Calculated properties

r2SCAN+rVV10 run on polar orthorhombic HfO2 (space group 29) with cation-site Sc at 6.25% and compensating O vacancies on 1.56% of the O sublattice, (001) film, +1% biaxial strain, one Hf30Sc2O63 SQS (remark: not checked against measurements) finished: calculated E_gap (counting any defect levels) = 3.90 eV
PBEsol run on Sc:Hf0.75Zr0.25O2 in the antipolar Pbca phase, 12.5 cation% Sc, with compensating V_O on 3.12% of O sites, zero stress, one Hf21Zr7Sc4O62 special quasirandom structure (SQS) (remark: not checked against measurements) finished: calculated E_gap (counting any defect levels) = 3.67 eV
HSE06 on r2SCAN+rVV10 geometries run on wurtzite Al0.75Sc0.25N with 8.33% Zn and 8.33% Ti on the cation sublattice, no applied stress, one quasirandom Al28Sc12Ti4Zn4N48 supercell, lowest-energy route found for polarity inversion of 48 f.u., path unconstrained finished: calculated E_gap (at the transition state) = 2.83 eV
HSE06 on r2SCAN+rVV10 geometries run on polar orthorhombic HfO2 (space group Pca2_1) with 3.12% of the cations replaced by Al and 3.12% by P, unstressed, a single quasi-random Hf30AlPO64 supercell, uniform P reversal in which polar and spacer layers trade places (remark: a more distorted form of the stress-free polar phase is lower; another path to the same state is lower) finished: calculated E_gap (at the transition state) = 5.98 eV
HSE06 run on tetragonal (P42/nmc) Hf0.5Zr0.5O2 co-doped with 3.12 at.% La and 3.12 at.% P (cation basis), zero stress, one Hf15Zr15LaPO64 special quasirandom structure (SQS) (remark: not checked against measurements; the tetragonal cell is distorted, and is tetragonal only on average) finished: calculated E_gap (counting any defect levels) = 5.86 eV
HSE06 on r2SCAN+rVV10 geometries run on rock salt-type ZnS:Mg (33.3% of cations), zero stress, one Zn32Mg16S48 special quasirandom structure (SQS) (remark: this method missed its lab check) finished: calculated E_gap (counting any defect levels) = 1.62 eV
LDA run on antipolar orthorhombic (Pbca) Hf0.5Zr0.5O2 with La on 6.25% of the cation sites, Ce on 3.12% of the cation sites and compensating vacancies on 1.56% of the O sites, stress-free, one quasi-random Zr15Hf14La2CeO63 cell (remark: not checked against measurements) finished: calculated E_gap (counting any defect levels) = 2.21 eV
r2SCAN run on antipolar orthorhombic (Pbca) Hf0.5Zr0.5O2 with Sc on 6.25% of the cation sites and H on 3.12% of the anion sites, stress-free, one quasi-random Hf15Zr15Sc2O62H2 cell (remark: not checked against measurements) finished: calculated E_gap (counting any defect levels) = 4.45 eV
DD-PBE0 on r2SCAN+rVV10 geometries run on perovskite SrZrO3 with 2 In substituting for Zr and 1 O vacancy per 8 formula units, lowest-energy ordering sampled, stress-free Pm structure (remark: not checked against measurements) finished: calculated E_gap = 4.27 eV
HSE06 on r2SCAN+rVV10 geometries run on Ti-alloyed polar Pca2₁ Hf0.5Zr0.5O2 with Ti on 12.5% of cation sites, (001) film, -2% biaxial strain, Hf14Zr14Ti4O64 SQS cell, homogeneous polarization switching via the tetragonal phase finished: calculated E_gap (at the transition state) = 4.68 eV
HSE06 on r2SCAN+rVV10 geometries run on wurtzite AlN with 8.33% B and 8.33% Gd on the cation sublattice, no applied stress, one quasirandom Al40B4Gd4N48 supercell, lowest-energy route found for polarity inversion of 48 f.u., path unconstrained (remark: 4f levels left out) finished: calculated E_gap (at the transition state) = 3.90 eV
HSE06 on r2SCAN+rVV10 geometries run on polar orthorhombic ZrO2 (space group Pca2_1) with 3.12% of the cations replaced by Zn and 3.12% by Mo, unstressed, a single quasi-random Zr30ZnMoO64 supercell, uniform P reversal in which polar and spacer layers trade places (remark: the band's highest image may be no saddle; another path to the same state is lower) finished: calculated E_gap (at the transition state) = 3.61 eV